{"compound": "Ga2BiSbS4", "space_group": "P2/m", "method": "MS1", "remark": "doubtful: it includes the strain energy of another functional's geometry", "ΔH_mix relative to GaBiS2 (R-3m) and GaSbS2 (R-3m) [meV/atom]": 2.336}
{"compound": "Ga4Bi3SbS8", "space_group": "R-3m", "method": "r²SCAN", "ΔH_mix relative to GaBiS2 (R-3m) and GaSbS2 (R-3m) [meV/atom]": 1.905}